Simulation summary

1. GaMoN₂ (P6₃mc, no. 186): r2SCAN meta-GGA formation energy -0.22 eV per atom
2. ZrCuSn₂ (P4/nmm, no. 129): r2SCAN meta-GGA (remark: −0.56 eV on another face) DFT-r2SCAN adsorption energy of atomic hydrogen 0.095 eV
3. NbBO4 (I41/amd): r2SCAN meta-GGA EST (electron) 0.18 eV, electron polaron level depth (E_CBM − ε_pol) 0.59 eV
4. K₂HoF₅ (Pnma, no. 62), (101)-oriented surface: r²SCAN+rVV10 (remark: 4f levels left out) EA (semi-local DFT) -0.31 eV, ionization energy (IE) calculated with a semilocal XC functional 7.59 eV
5. Th₂In (I4/mcm, no. 140), (112)-oriented surface: r²SCAN+rVV10 electron work function 3.50 eV
6. Tc2FeGe3 (Cmmm): r2SCAN meta-GGA maximum atomic magnetic moment μ_max 2.73 Bohr magnetons, magnetization 0.00 T, magnitude of the spin polarisation P at the Fermi energy 0.00 %, energy gain of the FM state over the most stable alternative spin configuration -36 meV per magnetic atom
7. Y₅Si₂Sb₂ (Cmce, no. 64), (100)-oriented surface: r2SCAN meta-GGA surface energy γ 0.71 J m⁻²
8. Mg₄Ti₂C (P-3m1, no. 164), nonmagnetic calculation: r2SCAN meta-GGA average volume per atom 18.2 Å³ per atom
9. Y₂Co₃Al (R-3m, no. 166): r2SCAN meta-GGA magnetic moment per atom 0.66 μ_B/atom
10. Ni₃RuGe₂ (Pmc2₁, no. 26), (102)-oriented surface, nonmagnetic calculation: r2SCAN meta-GGA surface energy γ 1.69 J m⁻²
11. Au₂(SeO₃)₂(SeO₄) (Cmc2₁, no. 36): HSE06 hybrid DFT theoretical minimum direct band gap 2.81 eV, theoretical band gap with SOC 2.78 eV
12. PbW₁₇Se₃₆ (P-6m2, no. 187): r²SCAN+rVV10 (remark: the magnetic order is undecided) maximum atomic magnetic moment μ_max 0.18 Bohr magnetons, magnetization 0.02 T, energy gain of the FM state over the most stable alternative spin configuration 0.0 meV per magnetic atom
13. Sr₂PtN₂ (I4/mmm, no. 139): r2SCAN meta-GGA compression modulus 78 GPa
14. CuInSnS₄ (I-4, no. 82): r2SCAN meta-GGA formation energy -0.55 eV per atom
15. Ag₂Al₂TeS₃ (C2, no. 5), (101)-oriented surface: r2SCAN meta-GGA (remark: on (101), next to Al and S) final-state energy for H₂ dissociation onto adjacent sites (r2SCAN) -0.38 eV
16. RuCuGe24Si32P6 (P1): r2SCAN meta-GGA average volume per atom 20.7 Å³ per atom